First-principles data

compound; space group; theory; remark; magnetic moment [μB/atom]
HfNbWO6(AsO4); P2; r2SCAN+rVV10; -; 0.00
Fe5TiO9; P3c1; r2SCAN; -; 0.00
Na2TiSe3; C2/m; r2SCAN+rVV10; -; 0.00
F1 Na2 O2 V1; C2/m; r2SCAN+U; the magnetic order is undecided; 0.00
Sc2HfS5; C2/m; r2SCAN+rVV10; -; 0.00
Nb2 Zr3; R-3m; r2SCAN; -; 0.00
Ag1 As3 Si4; P-43m; r2SCAN; -; 0.00
ScHfIrPtSb2; Pmm2; r2SCAN+rVV10; -; 0.00
Mg4 O5 V1; I4/mmm; r2SCAN+U; -; 0.00
In1 S3 Sb1; P21/m; r2SCAN+rVV10; -; 0.00
Pb1 S3 Se1 Sr3; P4/mmm; r2SCAN+rVV10; -; 0.00
Mg9 Na7 Sr8; P-3m1; r2SCAN; -; 0.00
Ca2 N2 Th1; R-3m; r2SCAN+rVV10; -; 0.00
Pd2 Rb1 Te3; R-3m; r2SCAN+rVV10; -; 0.00
CaNiCo2O6; R-3; r2SCAN+rVV10; -; 0.00
Hf2 O9 V2; Cmce; r2SCAN+U; -; 0.00